First-principles data

| Compound | System | Functional | Length of the shortest tungsten–tungsten bond [Å] | Maximum W–W bond length [Å] | Substrate–adsorbate bond distance d(W–N) [Å] |
|---|---|---|---|---|---|
| bare W(110) surface | surface W atom (bonded to 10 W, and to N of the adsorbate; 0.1 Å above the adsorbate-free surface's top heavy atom; one of 2 alike) beside intact adsorbed N2H4, adsorbate coverage of 0.88 per nm² | r2SCAN+rVV10 | 2.71 | 3.21 | 2.28 |